First-principles data

Cd on Zn's site at the Zn core of the 30° Shockley partial in ZnTe in F-43m (Burgers vector 1/6⟨112⟩, line along ⟨110⟩, glide plane (111), core structure: glide set, unreconstructed, one defect per 17.3 Å of line) was studied in r2SCAN, where its distance between cadmium and its closest atom in the bulk, charge 0 equals 2.79 Å, its Löwdin atomic charge on Cd in the bulk (q = 0) equals 1.19 e and its relaxation volume Ω_rel in the bulk for charge state 0 equals 12.2 Å^3.